Compound  Symmetry  Case  Functional  Result
orthorhombic AlTi$_2$AsO$_8$  C222, no. 21  temperature: 300  Boltzmann equation in the hybrid HSE06  average lattice thermal conductivity at room temperature (HSE06) 19.0 W m-1 K-1; κ$_L$ along the lowest-κ direction at room temperature (HSE06, BTE) 18.25 W m-1 K-1; κ$_L$,max/κ$_L$,min at room temperature (HSE06, BTE) 1.08; mean frequency-normalised phonon linewidth at room temperature from HSE06 Boltzmann transport 1.32 %; proportion of lattice thermal conductivity due to interband phonon tunnelling at room temperature (Boltzmann transport, HSE06) 2.57 %
tetragonal CuBO$_2$  I$\bar{4}$2d, no. 122  temperature: 300  Boltzmann equation in the hybrid HSE06  average lattice thermal conductivity at room temperature (HSE06) 8.8 W m-1 K-1; κ$_L$ along the lowest-κ direction at room temperature (HSE06, BTE) 8.50 W m-1 K-1; κ$_L$,max/κ$_L$,min at room temperature (HSE06, BTE) 1.10; mean frequency-normalised phonon linewidth at room temperature from HSE06 Boltzmann transport 2.97 %; proportion of lattice thermal conductivity due to interband phonon tunnelling at room temperature (Boltzmann transport, HSE06) 6.01 %
2H-YCuO2  P63/mmc  temperature: 300  Boltzmann equation in the hybrid HSE06  average lattice thermal conductivity at room temperature (HSE06) 28.1 W m-1 K-1; κ$_L$ along the lowest-κ direction at room temperature (HSE06, BTE) 23.32 W m-1 K-1; κ$_L$,max/κ$_L$,min at room temperature (HSE06, BTE) 1.61; mean frequency-normalised phonon linewidth at room temperature from HSE06 Boltzmann transport 1.53 %; proportion of lattice thermal conductivity due to interband phonon tunnelling at room temperature (Boltzmann transport, HSE06) 0.48 %
monoclinic Cu$_3$AgP$_8$  P2$_1$, no. 4  temperature: 300  Boltzmann equation in the hybrid HSE06  average lattice thermal conductivity at room temperature (HSE06) 1.09 W m-1 K-1; κ$_L$ along the lowest-κ direction at room temperature (HSE06, BTE) 0.68 W m-1 K-1; κ$_L$,max/κ$_L$,min at room temperature (HSE06, BTE) 2.18; average frequency-normalised phonon broadening at room temperature at the HSE06 level 3.1 %; proportion of lattice thermal conductivity due to interband phonon tunnelling at room temperature (Boltzmann transport, HSE06) 18.75 %
cubic MgSc$_2$O$_4$  Fd$\bar{3}$m, no. 227  temperature: 300  Boltzmann equation in the hybrid HSE06  average lattice thermal conductivity at room temperature (HSE06) 23.1 W m-1 K-1; κ$_L$ along the lowest-κ direction at room temperature (HSE06, BTE) 23.13 W m-1 K-1; κ$_L$,max/κ$_L$,min at room temperature (HSE06, BTE) 1.00; mean frequency-normalised phonon linewidth at room temperature from HSE06 Boltzmann transport 1.10 %; proportion of lattice thermal conductivity due to interband phonon tunnelling at room temperature (Boltzmann transport, HSE06) 2.93 %
monoclinic TlNi$_3$ScHf$_3$Te$_8$  Cm, no. 8  temperature: 300  Boltzmann equation in the hybrid HSE06  average lattice thermal conductivity at room temperature (HSE06) 0.68 W m-1 K-1; κ$_L$ along the lowest-κ direction at room temperature (HSE06, BTE) 0.09 W m-1 K-1; κ$_L$,max/κ$_L$,min at room temperature (HSE06, BTE) 11.40; mean frequency-normalised phonon linewidth at room temperature from HSE06 Boltzmann transport 2.35 %; proportion of lattice thermal conductivity due to interband phonon tunnelling at room temperature (Boltzmann transport, HSE06) 14.41 %
CaNiCo2O6  C2/m  temperature: 300  Boltzmann equation in the hybrid HSE06  average lattice thermal conductivity at room temperature (HSE06) 35.4 W m-1 K-1; κ$_L$ along the lowest-κ direction at room temperature (HSE06, BTE) 8.37 W m-1 K-1; κ$_L$,max/κ$_L$,min at room temperature (HSE06, BTE) 6.30; mean frequency-normalised phonon linewidth at room temperature from HSE06 Boltzmann transport 0.50 %; proportion of lattice thermal conductivity due to interband phonon tunnelling at room temperature (Boltzmann transport, HSE06) 1.00 %
orthorhombic GeSiO$_4$  Cmmm, no. 65  temperature: 300  Boltzmann equation in the hybrid HSE06  average lattice thermal conductivity at room temperature (HSE06) 53.6 W m-1 K-1; κ$_L$ along the lowest-κ direction at room temperature (HSE06, BTE) 41.56 W m-1 K-1; κ$_L$,max/κ$_L$,min at room temperature (HSE06, BTE) 1.69; mean frequency-normalised phonon linewidth at room temperature from HSE06 Boltzmann transport 0.71 %; proportion of lattice thermal conductivity due to interband phonon tunnelling at room temperature (Boltzmann transport, HSE06) 0.68 %